Simulation summary

Ag₂SbBr₅ (Cm) | r²SCAN+rVV10 shifted to the HSE06 gap | E_onset (direct absorption, α = 1/μm): 3.23 eV | calculated absorption onset relative to the band gap: 0.37 eV | E_onset (direct absorption, α = 10/μm): 3.91 eV | direct absorption coefficient at 589 nm: 0.00 per μm | ideal solar cell efficiency η (thickness L = 0.5 μm, direct absorption): 2.5 %
langasite-type Sr₃Fe₃SbSi₂O₁₄ | r²SCAN+U shifted to the HSE06 gap | E_onset (direct absorption, α = 1/μm): 4.40 eV | calculated absorption onset relative to the band gap: 0.35 eV | E_onset (direct absorption, α = 10/μm): 4.80 eV | direct absorption coefficient at 589 nm: 0.00 per μm | ideal solar cell efficiency η (thickness L = 0.5 μm, direct absorption): 0.0 %
Hg₃HfSe₂F₆ (P3̄m1) | r²SCAN shifted to the HSE06 gap | E_onset (direct absorption, α = 1/μm): 4.83 eV | calculated absorption onset relative to the band gap: 0.40 eV | E_onset (direct absorption, α = 10/μm): 4.94 eV | direct absorption coefficient at 589 nm: 0.00 per μm | ideal solar cell efficiency η (thickness L = 0.5 μm, direct absorption): 0.0 %
Ruddlesden-Popper SrLa₂Al₂O₇ (I4/mmm) | r²SCAN shifted to the HSE06 gap | E_onset (direct absorption, α = 1/μm): 5.51 eV | calculated absorption onset relative to the band gap: 1.14 eV | E_onset (direct absorption, α = 10/μm): 6.31 eV | direct absorption coefficient at 589 nm: 0.00 per μm | ideal solar cell efficiency η (thickness L = 0.5 μm, direct absorption): 0.0 %
Mn₂(TeO₃)Br₂ (P2₁/m) | r²SCAN+U+rVV10 shifted to the HSE06 gap | E_onset (direct absorption, α = 1/μm): 3.99 eV | calculated absorption onset relative to the band gap: 0.16 eV | E_onset (direct absorption, α = 10/μm): 4.45 eV | direct absorption coefficient at 589 nm: 0.00 per μm | ideal solar cell efficiency η (thickness L = 0.5 μm, direct absorption): 0.0 %
KLi₂CeCl₆ (R3) | r²SCAN+U shifted to the HSE06 gap | E_onset (direct absorption, α = 1/μm): 6.50 eV | calculated absorption onset relative to the band gap: 1.65 eV | E_onset (direct absorption, α = 10/μm): 6.77 eV | direct absorption coefficient at 589 nm: 0.00 per μm | ideal solar cell efficiency η (thickness L = 0.5 μm, direct absorption): 0.0 %
Rb₂Pb₃Cl₈ (C2/m) | r²SCAN shifted to the HSE06 gap with spin–orbit coupling | E_onset (direct absorption, α = 1/μm): 4.14 eV | calculated absorption onset relative to the band gap: 0.26 eV | E_onset (direct absorption, α = 10/μm): 4.36 eV | direct absorption coefficient at 589 nm: 0.00 per μm | ideal solar cell efficiency η (thickness L = 0.5 μm, direct absorption): 0.0 %
Rb₃CdMn₂Cl₉ (P3̄m1) | r²SCAN+U+rVV10 shifted to the HSE06 gap | E_onset (direct absorption, α = 1/μm): 4.49 eV | calculated absorption onset relative to the band gap: 0.32 eV | E_onset (direct absorption, α = 10/μm): 5.50 eV | direct absorption coefficient at 589 nm: 0.00 per μm | ideal solar cell efficiency η (thickness L = 0.5 μm, direct absorption): 0.0 %
YBi(BO₃)₂ (R3̄) | r²SCAN shifted to the HSE06 gap with spin–orbit coupling | E_onset (direct absorption, α = 1/μm): 4.44 eV | calculated absorption onset relative to the band gap: 0.10 eV | E_onset (direct absorption, α = 10/μm): 4.46 eV | direct absorption coefficient at 589 nm: 0.00 per μm | ideal solar cell efficiency η (thickness L = 0.5 μm, direct absorption): 0.0 %
SrAl2O(BO3)2 (R32) | r²SCAN shifted to the HSE06 gap | E_onset (direct absorption, α = 1/μm): 6.75 eV | calculated absorption onset relative to the band gap: 0.36 eV | E_onset (direct absorption, α = 10/μm): 8.38 eV | direct absorption coefficient at 589 nm: 0.00 per μm | ideal solar cell efficiency η (thickness L = 0.5 μm, direct absorption): 0.0 %
C₂₆H₂₂CuN₄O₁₀ (P1̄) | r²SCAN+rVV10 shifted to the HSE06 gap | E_onset (direct absorption, α = 1/μm): 4.52 eV | calculated absorption onset relative to the band gap: 1.32 eV | E_onset (direct absorption, α = 10/μm): 5.07 eV | direct absorption coefficient at 589 nm: 0.00 per μm | ideal solar cell efficiency η (thickness L = 0.5 μm, direct absorption): 0.6 %
Ba₂MnSi₂O₇Cl (P4bm) | r²SCAN+U shifted to the HSE06 gap | E_onset (direct absorption, α = 1/μm): 4.37 eV | calculated absorption onset relative to the band gap: 0.26 eV | E_onset (direct absorption, α = 10/μm): 5.17 eV | direct absorption coefficient at 589 nm: 0.00 per μm | ideal solar cell efficiency η (thickness L = 0.5 μm, direct absorption): 0.0 %
BaGeN₂ (I4̄2d) | r²SCAN shifted to the HSE06 gap | E_onset (direct absorption, α = 1/μm): 4.06 eV | calculated absorption onset relative to the band gap: 0.38 eV | E_onset (direct absorption, α = 10/μm): 4.33 eV | direct absorption coefficient at 589 nm: 0.00 per μm | ideal solar cell efficiency η (thickness L = 0.5 μm, direct absorption): 0.0 %
PbMgI₄ (C2/m) | r²SCAN+rVV10 shifted to the HSE06 gap | E_onset (direct absorption, α = 1/μm): 3.59 eV | calculated absorption onset relative to the band gap: 0.35 eV | E_onset (direct absorption, α = 10/μm): 3.87 eV | direct absorption coefficient at 589 nm: 0.00 per μm | ideal solar cell efficiency η (thickness L = 0.5 μm, direct absorption): 0.9 %
C₁₂H₁₃NO₃ (P2₁) | r²SCAN+rVV10 shifted to the HSE06 gap | E_onset (direct absorption, α = 1/μm): 4.81 eV | calculated absorption onset relative to the band gap: 0.01 eV | E_onset (direct absorption, α = 10/μm): 4.81 eV | direct absorption coefficient at 589 nm: 0.00 per μm | ideal solar cell efficiency η (thickness L = 0.5 μm, direct absorption): 0.0 %
CsKZnCl₄ (P2₁/m) | r²SCAN+rVV10 shifted to the HSE06 gap | E_onset (direct absorption, α = 1/μm): 6.16 eV | calculated absorption onset relative to the band gap: 0.09 eV | E_onset (direct absorption, α = 10/μm): 6.87 eV | direct absorption coefficient at 589 nm: 0.00 per μm | ideal solar cell efficiency η (thickness L = 0.5 μm, direct absorption): 0.0 %